First-principles data

- B-decorated Σ17 [001](530) symmetric tilt GB of bcc-W, solute in interstitial positions, 1.14 per nm² of boundary area: LAK + Landauer transport (remark: the same calculation in r2SCAN missed its lab check on pure metals' clean boundaries; may not be converged) ΔγGB (specific resistance change from the clean GB) -0.16 fΩ m², ASR (area-specific resistance) 1.61 fΩ m², ⟨R⟩, average electron reflection probability 54.2 %, G/A (Landauer) 0.3364 ×10¹⁵ S/m²
- Mn at the grain boundary of a Σ5 (001) twist bicrystal of fcc Ir, substitutional at Ir site, 1.35 solute atoms/nm²: PBEsol + Landauer transport (remark: the same calculation in r2SCAN missed its lab check on pure metals' clean boundaries; what a magnetic solute adds depends strongly on the functional; may not be converged) ΔγGB (specific resistance change from the clean GB) 0.053 fΩ m², ASR (area-specific resistance) 0.654 fΩ m², ⟨R⟩, average electron reflection probability 57.2 %, G/A (Landauer) 0.8741 ×10¹⁵ S/m²
- Ta-decorated Σ3(111)/[1-10] coherent twin GB in fcc-Rh, substitutional at Rh site, 5.33 solute atoms/nm²: LAK + Landauer transport (remark: the same calculation in r2SCAN missed its lab check on pure metals' clean boundaries; may not be converged) ΔγGB (specific resistance change from the clean GB) 0.286 fΩ m², ASR (area-specific resistance) 0.353 fΩ m², ⟨R⟩, average electron reflection probability 44.1 %, G/A (Landauer) 1.248 ×10¹⁵ S/m²
- Zn at the [1-10] Σ19 (331) symmetric tilt GB in fcc Cu, substitutional at Cu site, 0.9 solute atoms/nm²: r2SCAN + Landauer transport (remark: this method missed its lab check on pure metals' clean boundaries; may not be converged) ΔγGB (specific resistance change from the clean GB) 0 fΩ m², ASR (area-specific resistance) 0.255 fΩ m², ⟨R⟩, average electron reflection probability 22.8 %, G/A (Landauer) 0.8932 ×10¹⁵ S/m²
- Mn substituting for Si at the (101) twin boundary in C54 TiSi2, 1.24 solute atoms per nm², axes named a < b < c: r2SCAN + Landauer transport (remark: this method missed its lab check on pure metals' clean boundaries; what a magnetic solute adds depends strongly on the functional; may not be converged) ΔγGB (specific resistance change from the clean GB) 0.234 fΩ m², ASR (area-specific resistance) 1.22 fΩ m², ⟨R⟩, average electron reflection probability 43.9 %, G/A (Landauer) 0.3609 ×10¹⁵ S/m²